DFT results

C<sub>6</sub>HF<sub>5</sub>O (space group Cc, No. 9), uniaxial strain ∥ [100]: -2% | r²SCAN+D3(BJ) | m<sub>e</sub>* 0.65 m0
Ga<sub>3</sub>Se<sub>2</sub>S (space group P3m1, No. 156), under biaxial strain of -0.75% in the (0001) plane | PBEsol+D3(BJ) | calculated E<sub>gap</sub> 0.94 eV
platinum tantalum niobium telluride PtTaNbTe<sub>6</sub> (space group Cm, No. 8), ε<sub>biax</sub> = +3% in the (001) plane, all other strains zero | HSE12s | near-Fermi-level density of states (DOS, window half-width ≈ 0.2 eV) 0.183 states/eV per atom
Mn-Co-Ga compound MnCo<sub>3</sub>Ga<sub>2</sub> (space group P-3m1, No. 164), at a pressure of 6 GPa | PBEsol+DMFT | largest long-lived d-shell local moment in the paramagnetic state 3.299 Bohr magnetons | largest instantaneous d-shell magnetic moment 3.507 Bohr magnetons
pyrite-type GeN<sub>2</sub>, under biaxial strain of -0.5% in the (001) plane | r²SCAN | m<sub>e</sub>* 0.52 m0
W-Ni compound W<sub>3</sub>Ni<sub>4</sub> (space group I4/mmm, No. 139) | PET-OMat-S (machine-learned potential) | volume per atom 13.1 Å³ per atom
C<sub>4</sub>H<sub>9</sub>N<sub>7</sub> (space group P2<sub>1</sub>/m, No. 11), at a pressure of 6 GPa | EV93 (remark: doubtful) | directionally averaged hole effective mass (harmonic mean) 5.423 m0
Sr3Sc2O6 (space group I4/mmm) | GW (G0W0@r²SCAN) | calculated smallest valence-to-conduction band gap at the same k-point 4.068 eV
Mn-Fe-Ni compound MnFe<sub>3</sub>Ni<sub>12</sub> (space group P4/mmm, No. 123), uniaxial strain ∥ [110]: +0.5% | HSE06 | near-Fermi-level density of states (DOS, window half-width ≈ 0.4 eV) 0.171 states/eV per atom | spin polarization near E<sub>F</sub> 15.78 % | largest local magnetic moment (spin contribution) 3.879 Bohr magnetons
Mo-Fe compound MoFe<sub>3</sub> (space group Cmcm, No. 63) | MACE-MPA-0 (machine-learned potential) | G<sub>Hill</sub> 69.20 GPa | Young's modulus E in the Hill approximation 184.9 GPa | Voigt-Reuss-Hill Poisson ratio ν<sub>VRH</sub> 0.336 | longitudinal wave speed c<sub>L</sub> in a polycrystal 5.669 km s⁻¹ | v<sub>t</sub> (polycrystal) 2.819 km s⁻¹ | Debye temperature derived from elastic moduli 405.2 K
Hg<sub>4</sub>PbSeTe<sub>4</sub> (space group Imm2, No. 44) | PET-OMat-S (machine-learned potential) (remark: without LO-TO splitting) | highest Γ-point phonon frequency 129 cm⁻¹
titanium scandium nitride Ti<sub>2</sub>ScN (space group R-3m, No. 166) | PBEsol+SOC | near-Fermi-level density of states (DOS, window half-width ≈ 0.2 eV) 1.163 states/eV per atom
La-Co compound La<sub>2</sub>Co<sub>17</sub> (space group R-3m, No. 166) | HSE06 | calculated E<sub>gap</sub> 0.00 eV
Ga6As5Sb (space group P3m1) | PBEsol | volume per atom 23.6 Å³ per atom
strontium tin oxide Sr<sub>2</sub>SnO<sub>4</sub> (space group P4<sub>2</sub>/ncm, No. 138), uniaxial strain ∥ [001]: -0.5% | PET-OMAD-S+D3(BJ) (machine-learned potential) | E<sub>strain</sub> 0.184 meV per atom | tension-positive uniaxial stress -0.794 GPa
Cr-Fe-Pt compound Cr<sub>2</sub>FePt<sub>9</sub> (space group P4/mmm, No. 123) | PET-OMat-S (machine-learned potential) | elastic stiffness constant C<sub>44</sub> 109.1 GPa | Voigt-Reuss-Hill Poisson ratio ν<sub>VRH</sub> 0.301 | longitudinal wave speed c<sub>L</sub> in a polycrystal 4.073 km s⁻¹ | v<sub>t</sub> (polycrystal) 2.175 km s⁻¹ | Debye temperature derived from elastic moduli 293.7 K